r2SCAN run on tetragonal intermetallic TiCo2Zn (space group P4/mmm) finished: average spin moment ms per Co site including the moments it induces = 0.69 μB
r2SCAN run on tetragonal Na5CoO2Se (space group P4/mmm) finished: average spin moment ms per Co site including the moments it induces = 2 μB
r2SCAN run on orthorhombic ZnInCrSe4 (zinc indium chromium selenide) (space group Imma) finished: average spin moment ms per Cr site including the moments it induces = 3 μB
r2SCAN run on monoclinic CaNbF6 (calcium niobium fluoride) (space group C2) finished: average spin moment ms per Nb site including the moments it induces = 1 μB